DFT results

Calculations on the loss of one H atom from adsorbed Rh(CH2CHCH2)3 to the Rh(111) surface, leaving Rh(CH2CHCH2)2(CH2CHCH)* and H*, at a hydrogen precoverage of 12.7 atoms per nm² (1.57 nm² of surface per periodic cell) with optB88-vdW//rev-vdW-DF2 (remark: the same calculation in rev-vdW-DF2 missed its lab check on clean surfaces' barriers; the clean surface was searched harder than the layer; it binds differently on the clean surface) yield a transition-state destabilization relative to the clean surface, both energies referenced to the gas (positive = less stable) of 0.03 eV.
Calculations on the reaction ScCp3* → Sc(cyclo[CCHCHCHCH])Cp2* + H* on Al/Sc-terminated Al3Sc(111) precovered with 3.4 C2H5 per nm² (2.03 nm² of surface per periodic cell) with optB88-vdW//rev-vdW-DF2 (remark: the same calculation in rev-vdW-DF2 missed its lab check on clean surfaces' barriers; the surface itself rearranges; the layer rearranges into a higher form than its reference, and a lower one may exist) yield a transition-state destabilization relative to the clean surface, both energies referenced to the gas (positive = less stable) of 0.37 eV.
Calculations on breakdown of Zn(C2H5)2* into Zn(C2H5)* and C2H5* on an Ru(0001) surface carrying a preadsorbed O layer of 9.8 atoms per nm² (1.02 nm² of surface per periodic cell) with RPBE//rev-vdW-DF2 (remark: the clean surface's value is doubtful; it binds differently on the clean surface) yield a transition-state destabilization relative to the clean surface, both energies referenced to the gas (positive = less stable) of 0.17 eV.
With r2SCAN+rVV10//rev-vdW-DF2, we obtain for the reaction MoO2(acac)2* → MoO2(CH3C(O)CC(CH3)O)(acac)* + H* on Mo(110) precovered with 24.0 B per nm² (1.75 nm² cell, acac: acetylacetonate) (remark: the same calculation in rev-vdW-DF2 missed its lab check on clean surfaces' barriers; the barrier may be too high, as the path starts above the reactants' lowest state; the search may have missed a lower arrangement of the layer; it binds differently on the clean surface) a transition-state destabilization relative to the clean surface, both energies referenced to the gas (positive = less stable) of 4.76 eV.
With RPBE//rev-vdW-DF2, we obtain for the reaction Ir(cod)(Cp)* → Ir(cyclo[CCH2CH2CHCHCH2CH2CH])(Cp)* + H* on Ir(111) precovered with 5.6 NH per nm² (1.61 nm² cell, cod: 1,5-cyclooctadiene) (remark: the layer has a lower arrangement that the search missed; the layer rearranges into a higher form than its reference, and a lower one may exist; the search may have missed a lower arrangement of the layer; it binds differently on the clean surface) a transition-state destabilization relative to the clean surface, both energies referenced to the gas (positive = less stable) of 0.38 eV.